Computed values

We ran DFT-HSE06 on Al₃Au₂Sr (P6/mmm, hexagonal) (remark: doubtful: it includes the strain energy of another functional's geometry) and found that its formation energy is -0.55 eV/atom.